[r²SCAN shifted to the HSE06 gap] CdCuAgSiSe₄ (I4̄, tetragonal): long-wavelength refractive index = 2.69, high-frequency relative permittivity = 7.21, optical constant n at 589 nm = 2.91, long-wavelength refractive-index anisotropy = 0.026, optical anisotropy Δn (589 nm) = 0.112, lowest photon energy with direct absorption coefficient α_dir ≥ 1 μm⁻¹ = 1.42 eV
[r²SCAN+rVV10 shifted to the HSE06 gap] RbC₄O₃SF₉ (P2₁/c, monoclinic): long-wavelength refractive index = 1.48, high-frequency relative permittivity = 2.18, optical constant n at 589 nm = 1.49, long-wavelength refractive-index anisotropy = 0.031, optical anisotropy Δn (589 nm) = 0.030, Abbe coefficient = 89
[r²SCAN+rVV10 shifted to the HSE06 gap] AgSeS₂O₈ (C2/m, monoclinic): long-wavelength refractive index = 2.02, high-frequency relative permittivity = 4.06, optical constant n at 589 nm = 2.22, long-wavelength refractive-index anisotropy = 0.251, optical anisotropy Δn (589 nm) = 0.545, lowest photon energy with direct absorption coefficient α_dir ≥ 1 μm⁻¹ = 1.88 eV
[r²SCAN shifted to the HSE06 gap] RuFeHfSi (F4̄3m, cubic): long-wavelength refractive index = 4.36, high-frequency relative permittivity = 19.0, optical constant n at 589 nm = 5.69, lowest photon energy with direct absorption coefficient α_dir ≥ 1 μm⁻¹ = 1.59 eV, calculated absorption onset relative to the band gap = 0.04 eV, lowest photon energy with direct absorption coefficient α_dir ≥ 10 μm⁻¹ = 2.08 eV
[r²SCAN shifted to the HSE06 gap with spin–orbit coupling] BiYK₂Te₄ (P2/m, monoclinic): long-wavelength refractive index = 2.98, high-frequency relative permittivity = 8.89, optical constant n at 589 nm = 3.85, long-wavelength refractive-index anisotropy = 0.400, optical anisotropy Δn (589 nm) = 1.023, lowest photon energy with direct absorption coefficient α_dir ≥ 1 μm⁻¹ = 1.57 eV
[r²SCAN shifted to the HSE06 gap] NaPa2UO8 (F222): long-wavelength refractive index = 2.16, high-frequency relative permittivity = 4.68, optical constant n at 589 nm = 2.22, long-wavelength refractive-index anisotropy = 0.068, optical anisotropy Δn (589 nm) = 0.068, Abbe coefficient = 27
[r²SCAN+U shifted to the HSE06 gap] Cu2NiO4 (C2/c): long-wavelength refractive index = 3.08, high-frequency relative permittivity = 9.51, optical constant n at 589 nm = 3.90, long-wavelength refractive-index anisotropy = 0.606, optical anisotropy Δn (589 nm) = 1.205, lowest photon energy with direct absorption coefficient α_dir ≥ 1 μm⁻¹ = 1.69 eV
[r²SCAN+rVV10 shifted to the HSE06 gap] panichiite (N₂H₈SnCl₆): long-wavelength refractive index = 1.76, high-frequency relative permittivity = 3.10, optical constant n at 589 nm = 1.79, Abbe coefficient = 34, lowest photon energy with direct absorption coefficient α_dir ≥ 1 μm⁻¹ = 4.14 eV, calculated absorption onset relative to the band gap = 0.50 eV; vs expt.: refractive index = 1.678 (single crystal, at 589 nm)
[r²SCAN+rVV10 shifted to the HSE06 gap] Tl3Y2ScS6 (C2/m): long-wavelength refractive index = 2.64, high-frequency relative permittivity = 6.97, optical constant n at 589 nm = 2.85, long-wavelength refractive-index anisotropy = 0.108, optical anisotropy Δn (589 nm) = 0.146, lowest photon energy with direct absorption coefficient α_dir ≥ 1 μm⁻¹ = 2.95 eV
[r²SCAN shifted to the HSE06 gap] BaSr3Ti4O12 (P4/mmm): long-wavelength refractive index = 2.25, high-frequency relative permittivity = 5.04, optical constant n at 589 nm = 2.34, long-wavelength refractive-index anisotropy = 0.001, optical anisotropy Δn (589 nm) = 0.002, Abbe coefficient = 18
[r²SCAN shifted to the HSE06 gap] BaNaClF₂ (P4mm, tetragonal): long-wavelength refractive index = 1.51, high-frequency relative permittivity = 2.29, optical constant n at 589 nm = 1.53, long-wavelength refractive-index anisotropy = 0.030, optical anisotropy Δn (589 nm) = 0.032, Abbe coefficient = 57
[r²SCAN+U+rVV10 shifted to the HSE06 gap] MoSe₂Cl₁₂ (Fdd2, orthorhombic): long-wavelength refractive index = 2.25, high-frequency relative permittivity = 5.05, optical constant n at 589 nm = 2.46, long-wavelength refractive-index anisotropy = 0.090, optical anisotropy Δn (589 nm) = 0.125, lowest photon energy with direct absorption coefficient α_dir ≥ 1 μm⁻¹ = 2.39 eV
[r²SCAN shifted to the HSE06 gap with spin–orbit coupling] NpAgBaO₅ (C2/c, monoclinic): long-wavelength refractive index = 2.15, high-frequency relative permittivity = 4.63, optical constant n at 589 nm = 2.37, long-wavelength refractive-index anisotropy = 0.079, optical anisotropy Δn (589 nm) = 0.183, lowest photon energy with direct absorption coefficient α_dir ≥ 1 μm⁻¹ = 2.27 eV
[r²SCAN shifted to the HSE06 gap] YLuO₃ (C2, monoclinic): long-wavelength refractive index = 1.91, high-frequency relative permittivity = 3.64, optical constant n at 589 nm = 1.93, long-wavelength refractive-index anisotropy = 0.002, optical anisotropy Δn (589 nm) = 0.002, Abbe coefficient = 47
[r²SCAN+rVV10 shifted to the HSE06 gap] Li₃K₃As₂ (R3̄m, rhombohedral): long-wavelength refractive index = 2.41, high-frequency relative permittivity = 5.79, optical constant n at 589 nm = 2.97, long-wavelength refractive-index anisotropy = 0.067, optical anisotropy Δn (589 nm) = 0.170, lowest photon energy with direct absorption coefficient α_dir ≥ 1 μm⁻¹ = 1.83 eV
[r²SCAN+rVV10 shifted to the HSE06 gap] C₁₀H₉N₃O₂S (P1̄, triclinic): long-wavelength refractive index = 1.79, high-frequency relative permittivity = 3.22, optical constant n at 589 nm = 1.84, long-wavelength refractive-index anisotropy = 0.146, optical anisotropy Δn (589 nm) = 0.155, Abbe coefficient = 22
[r²SCAN shifted to the HSE06 gap] Cs2MgSn (Cmcm): long-wavelength refractive index = 3.09, high-frequency relative permittivity = 9.56, optical constant n at 589 nm = 3.63, long-wavelength refractive-index anisotropy = 0.571, optical anisotropy Δn (589 nm) = 1.534, lowest photon energy with direct absorption coefficient α_dir ≥ 1 μm⁻¹ = 1.12 eV
[r²SCAN+U+rVV10 shifted to the HSE06 gap] CuNi₂Se₂O₆Cl₂ (C2/m, monoclinic): long-wavelength refractive index = 1.96, high-frequency relative permittivity = 3.85, optical constant n at 589 nm = 2.01, long-wavelength refractive-index anisotropy = 0.132, optical anisotropy Δn (589 nm) = 0.151, Abbe coefficient = 28
[r²SCAN+rVV10 shifted to the HSE06 gap] C₈H₇ClO₂ (P2₁/c, monoclinic): long-wavelength refractive index = 1.73, high-frequency relative permittivity = 2.98, optical constant n at 589 nm = 1.76, long-wavelength refractive-index anisotropy = 0.253, optical anisotropy Δn (589 nm) = 0.281, Abbe coefficient = 29
[r²SCAN shifted to the HSE06 gap] Rh₂ZnO₄ spinel: long-wavelength refractive index = 2.46, high-frequency relative permittivity = 6.04, optical constant n at 589 nm = 2.61, Abbe coefficient = 11, lowest photon energy with direct absorption coefficient α_dir ≥ 1 μm⁻¹ = 3.06 eV, calculated absorption onset relative to the band gap = 0.16 eV
[r²SCAN+rVV10 shifted to the HSE06 gap] K₄SI₂ (I4/mmm, tetragonal): long-wavelength refractive index = 1.69, high-frequency relative permittivity = 2.84, optical constant n at 589 nm = 1.75, long-wavelength refractive-index anisotropy = 0.008, optical anisotropy Δn (589 nm) = 0.004, lowest photon energy with direct absorption coefficient α_dir ≥ 1 μm⁻¹ = 2.62 eV
[r²SCAN+rVV10 shifted to the HSE06 gap] Mg(H2PO4)2·4H2O (P-1): long-wavelength refractive index = 1.51, high-frequency relative permittivity = 2.28, optical constant n at 589 nm = 1.52, long-wavelength refractive-index anisotropy = 0.032, optical anisotropy Δn (589 nm) = 0.033, Abbe coefficient = 92
[r²SCAN shifted to the HSE06 gap] TlTaTeO6 (P312): long-wavelength refractive index = 1.96, high-frequency relative permittivity = 3.82, optical constant n at 589 nm = 2.01, long-wavelength refractive-index anisotropy = 0.068, optical anisotropy Δn (589 nm) = 0.065, lowest photon energy with direct absorption coefficient α_dir ≥ 1 μm⁻¹ = 3.63 eV
[r²SCAN+rVV10 shifted to the HSE06 gap] SnP₂Se₃S₃ (R3, rhombohedral): long-wavelength refractive index = 2.77, high-frequency relative permittivity = 7.67, optical constant n at 589 nm = 3.05, long-wavelength refractive-index anisotropy = 0.407, optical anisotropy Δn (589 nm) = 0.344, lowest photon energy with direct absorption coefficient α_dir ≥ 1 μm⁻¹ = 1.69 eV
[r²SCAN+rVV10 shifted to the HSE06 gap] MnPd2O6 (P-31m): long-wavelength refractive index = 2.79, high-frequency relative permittivity = 7.81, optical constant n at 589 nm = 3.03, long-wavelength refractive-index anisotropy = 0.665, optical anisotropy Δn (589 nm) = 0.778, Abbe coefficient = 9.3
[r²SCAN shifted to the HSE06 gap] LiTaO3 (R3m): long-wavelength refractive index = 1.98, high-frequency relative permittivity = 3.90, optical constant n at 589 nm = 2.02, long-wavelength refractive-index anisotropy = 0.068, optical anisotropy Δn (589 nm) = 0.076, Abbe coefficient = 31; vs expt.: LiTaO3 (R3c): refractive index = 2.176 (single crystal, n0), electronic permittivity = 4.527 (single crystal, along c, 300 K, polarized infrared reflectivity), size of the birefringence = 0.006 (single crystal, at 589 nm)
[r²SCAN+rVV10 shifted to the HSE06 gap] ThNa₂GeSe₄ (P2/m, monoclinic): long-wavelength refractive index = 2.73, high-frequency relative permittivity = 7.45, optical constant n at 589 nm = 3.05, long-wavelength refractive-index anisotropy = 0.311, optical anisotropy Δn (589 nm) = 0.471, lowest photon energy with direct absorption coefficient α_dir ≥ 1 μm⁻¹ = 2.64 eV
[r²SCAN+rVV10 shifted to the HSE06 gap] Sr₃KBr₇ (Cmcm, orthorhombic): long-wavelength refractive index = 1.71, high-frequency relative permittivity = 2.94, optical constant n at 589 nm = 1.74, long-wavelength refractive-index anisotropy = 0.008, optical anisotropy Δn (589 nm) = 0.008, Abbe coefficient = 36
[r²SCAN+rVV10 shifted to the HSE06 gap] CO₂ (P4₂/mnm, tetragonal): long-wavelength refractive index = 1.51, high-frequency relative permittivity = 2.28, optical constant n at 589 nm = 1.52, long-wavelength refractive-index anisotropy = 0.251, optical anisotropy Δn (589 nm) = 0.261, Abbe coefficient = 68; vs expt.: CO2 (cubic): refractive index = 1.4 (at 589 nm, solid CO2)
[r²SCAN shifted to the HSE06 gap] AgAs₃O₈ (C2/m, monoclinic): long-wavelength refractive index = 1.86, high-frequency relative permittivity = 3.48, optical constant n at 589 nm = 1.92, long-wavelength refractive-index anisotropy = 0.122, optical anisotropy Δn (589 nm) = 0.161, lowest photon energy with direct absorption coefficient α_dir ≥ 1 μm⁻¹ = 2.67 eV
[r²SCAN shifted to the HSE06 gap with spin–orbit coupling] CsAtF (I4/mmm, tetragonal): long-wavelength refractive index = 1.96, high-frequency relative permittivity = 3.84, optical constant n at 589 nm = 2.13, long-wavelength refractive-index anisotropy = 0.586, optical anisotropy Δn (589 nm) = 0.901, lowest photon energy with direct absorption coefficient α_dir ≥ 1 μm⁻¹ = 2.20 eV
[r²SCAN+rVV10 shifted to the HSE06 gap] YTlRb₂Cl₆ (P2₁/c, monoclinic): long-wavelength refractive index = 1.72, high-frequency relative permittivity = 2.97, optical constant n at 589 nm = 1.76, long-wavelength refractive-index anisotropy = 0.012, optical anisotropy Δn (589 nm) = 0.013, Abbe coefficient = 32